According to r²SCAN, interfacial Ga in the Al(111)/Ti-TiN(111) coincidence interface (Ti-terminated TiN) (solute at the most open of the Al sites, 0.90 nm² of interface per solute, matching 13:12 surface unit cells, rotated 16.1°, TiN at -1.7% and -1.7% strain) (remark: not checked against measurements; an idealized interface, with no sites tried inside the TiN) has a segregation energy from a substitutional site in bulk Al (negative if bound) of -0.31 eV. According to LAK with a full core hole on r2SCAN geometries, a hydroxyl's O at interstitial H (charge +1) in underdense amorphous InGaZnO4 of density 4.75 g/cm³ (remark: such values missed their lab check; a learned potential made the glass; some sites aren't minima in HSE06; some sites include a lasting rearrangement of the glass) has a shift of the onset of the O K-edge absorption (relative to the same atom without the defect, mean over 33 sites) of 1.97 eV, a shift of the onset of the O K-edge absorption (relative to the same atom without the defect, lowest of 33 sites) of 0.97 eV, a shift of the onset of the O K-edge absorption (relative to the same atom without the defect, highest of 33 sites) of 2.63 eV, a scatter (1σ) of the shift of the onset of the O K-edge absorption (over 33 sites) of 0.42 eV, a shift of the onset of the O K-edge absorption (relative to the same atom without the defect, mean over the 4 sites where it's bonded to 1 Ga and 1 Zn) of 1.70 eV and a shift of the onset of the O K-edge absorption (relative to the same atom without the defect, mean over the 4 sites where it's bonded to 2 In) of 1.89 eV. According to GGA-PBEsol, the N impurity in the bcc-W Σ3(110) twist GB (one impurity atom per 0.85 nm²) (remark: only its sign in r2SCAN was checked against measurements) has a Rice-Wang change in the work of separation per solute atom (negative if embrittling) (solute left where the cleavage finds it) of -1.56 eV. According to PBEsol ΔSCF on r2SCAN+rVV10 geometries, a surface In atom (bonded to 5 O; 1.5 Å below the adsorbate-free surface's top heavy atom) beside the adsorbed product of the step O-Sn(NMe2)3* + H2O → O-Sn(NMe2)2(OH)* + HNMe2 (earlier: Sn(NMe2)4 binds at O-H and loses NMe2 as HNMe2) on bixbyite (Ia-3) In2O3 with a hydroxylated (111) face carrying bridging OH at an areal density of 3.4 nm⁻² (coverage 0.56 × 10¹⁴ cm⁻²) (remark: its lab check passed, but had no case like this; the product may have lower forms) has a core-level In 3d5/2 binding-energy shift (relative to the substrate's own line) of 0.42 eV.